Simulation summary

Crystal & Space group & System & Theory & Remark & Result \\
\hline
gas-phase dissociative electron attachment e⁻ + triaz → CH3CHNNNCH(CH3)2 + CH3⁻ & - & parent molecule: the neutral radical of the 1,3-diisopropyltriazenido ligand & PBE0-D3(BJ)//ωB97X-D3(BJ) & not checked against measurements & 0 K thermochemical threshold energy 1.47 eV \\
Si$_{36}$N$_{22}$C$_{28}$H$_{54}$ model of a-SiCN:H at 39 at% H & - & one H2O molecule, lowest-energy site in one cell, centered 2.08 Å from the nearest atom of the pristine glass, shortest H–H contact 1.69 Å & PBE0-D3(BJ) on r2SCAN+rVV10 geometries & not checked against measurements; the glass is a bond-switching model; for the intact gas, which may also react with the glass & solution energy E$_{sol}$ (gas-phase reference, negative = bound) -0.44 eV \\
rutile TiO$_{2}$ with 1 Ti replaced by Lu and 1 O by F in a supercell of 8 formula units & - & energetically preferred among the configurations studied, no residual stress, space group No. 44 (Imm2), a ≤ b (ideal rutile host axes), monodomain at 0 K with strain held fixed & LDA & the same calculation in r2SCAN+rVV10 missed its lab check; undoped rutile TiO2 comes out much too soft & avg. static dielectric constant κ 85.9; total (electronic + ionic) dielectric constant along a 88.8; static permittivity ε$_{b}$ 88.8; c-axis static κ 80.2 \\
gas-phase reaction AlH2(Me-amd) → AlH(Me-amd) + H & - & Me-amd: N,N'-dimethylacetamidinate & PBE0-D3(BJ) & not checked against measurements & ΔH$_{r}$(T = 298 K) 345.4 kJ mol⁻¹; ΔrS at 298 K, 1 bar 121 J/(mol K) \\
P21/c monoclinic phase of ZrO$_{2}$ with Mg dopants at 3.12% of cation sites and charge-neutralizing O vacancies at 1.56% of sites & - & unstressed, disorder represented by a single Zr$_{31}$MgO$_{63}$ quasirandom cell & HSE06 & - & mean static dielectric constant at fixed strain 18.9; lowest eigenvalue of the clamped static dielectric tensor 16.2; intermediate principal static κ at fixed strain 19.6; highest principal static k value at fixed strain 20.9 \\
O_i in a-In-Ga-Zn-O (In:Ga:Zn = 3:1:1) & - & O_a–O_b peroxo species when q = 0, r(O_a–In) = 2.19, 2.24 Å, r(O_b–Zn) = 2.05 Å, r(O_b–In) = 2.21, 2.22 Å & HSE06 & a learned potential made the glass; not checked against measurements, and a related check on crystals missed; a single hole may be bound too weakly; one site in one model & acceptor level (-1/0) below E$_{c}$ 0.33 eV; double acceptor level (-2/-1) below E$_{c}$ 0.84 eV; acceptor ionization energy (-1/0) 1.89 eV; double acceptor level (-2/-1) above E$_{v}$ 1.38 eV \\
Ge(100)-(2×1), with one H on each dimer atom & - & band of the antisymmetric deformation of CH3 bonded to N (mixed with the antisymmetric deformation of CH3 bonded to C; scissor of CH2 bonded to C and N; the higher in wavenumber of 2 such; 4 modes per cell) at the reacting site after the step Ge-H* + Hf(NEtMe)4 → Ge-Hf(NEtMe)3* + HNEtMe, 1.3 nm² cell & PBEsol & not checked against measurements; the product may have lower forms & infrared band strength per cell for out-of-plane polarisation 4.9 km/mol \\
gas-phase ion-pair formation e⁻ + Ge(dmamp) → Ge⁻ + dmamp⁺ (rearranged) + e⁻ & - & dmamp: 1-dimethylamino-2-methyl-2-propoxo & PBE0-D3(BJ)//ωB97X-D3(BJ) & not checked against measurements & 0 K thermochemical threshold energy 7.69 eV \\
monoclinic HfO2 & P21/c & Sr on Hf's site next to interstitial H, net spin 0 μB at charge +1 and 1 μB at charge 0 & HISS & one charge is never the lowest (negative U); such values missed their lab check & ħΩ (charge +1, +1/0 configuration coordinate) 43 meV; relaxation energy in charge state 0, from the equilibrium geometry of charge state +1 4.71 eV; S (q = 0, from the q = +1 geometry) 160; ħΩ (charge 0, +1/0 configuration coordinate) 29 meV \\
reaction of adsorbed HCl with adsorbed O to give adsorbed OH and adsorbed Cl on the Al-terminated (100) surface of RuAl & - & - & harmonic transition-state theory on optB88-vdW//rev-vdW-DF2 & the same calculation in rev-vdW-DF2 missed its lab check on barriers & 200 °C forward rate constant per site at unit coverages, log10(k/s⁻¹) 11.9; 300 °C forward rate constant per site at unit coverages, log10(k/s⁻¹) 12.1; 400 °C forward rate constant per site at unit coverages, log10(k/s⁻¹) 12.3; log10 of the site-normalized backward rate constant in s⁻¹ at unit coverages, 300 °C -2.7 \\
gaseous Te(iPr)F & - & name: fluoro(isopropyl)tellurium & binary-encounter-Bethe (BEB) theory on Hartree-Fock orbitals with an ωB97M-V threshold & not checked against measurements & total electron ionization cross section at 70 eV 13.3 Å²; total electron ionization cross section at 100 eV 12.9 Å²; total electron ionization cross section at 200 eV 10.2 Å²; total electron ionization cross section at 500 eV 6.00 Å²; total electron ionization cross section at 1000 eV 3.64 Å² \\
fcc Ir(111) under a monolayer of hexagonal BN & - & slab supercell with a 102 Å² surface area per side & r2SCAN + Boltzmann transport & this method missed its lab check & non-specularity 1 − p of electron scattering (0 if specular) 0.511; excess resistivity × film thickness per surface, thick-film limit 3.00 μΩ cm nm \\